First-principles data

According to HSE06 on r2SCAN geometries, an O atom (neighbours Ga at 1.89 Å (which has 4 O), In at 2.12 Å (3 O), In at 2.15 Å (5 O); 3.39 Å from the defect) at an O vacancy (charge 0; the missing O was bonded to 2 In and 2 Zn; nearest metals In at 1.5 Å, Zn at 2.3 Å, In at 2.3 Å, Zn at 3.3 Å and Ga at 3.4 Å) in low-density a-InGaZnO4 model with ρ = 5.24 g·cm⁻³ (remark: such values missed their lab check; a learned potential made the glass) has a C_Q(¹⁷O) of 2.71 MHz and an asymmetry η_Q of the quadrupole coupling tensor of 0.34.
According to transition-state theory on HSE06-D3(BJ)//r2SCAN+rVV10, the reaction O-H* + HfCp(NMe2)3 → O-Hf(C5H5)(NMe2)2* + HNMe2 (HfCp(NMe2)3 = (cyclopentadienyl)tris(dimethylamido)hafnium) at a full inhibitor layer of butyl(dimethylamino)dimethylsilane (bound by SiMe2(nBu)(NMe2) + H* → SiC6H15* + C2H7N; 2.1 per nm²), less one molecule per cell, on amorphous SiO2 with 4.1 OH per nm² (1.45 nm² cell, gas at 10 Pa) (remark: not checked against measurements; an unconfirmed saddle; one patch of a glass that a learned potential made; the slab has a lower form; with estimated vibrations) has a log10 of net reaction events per site per second at 150 °C, disregarding competing reactions of 4.1, a log10 of net reaction events per site per second at 250 °C, disregarding competing reactions of 4.1 and a log10 of net reaction events per site per second at 350 °C, disregarding competing reactions of 3.7.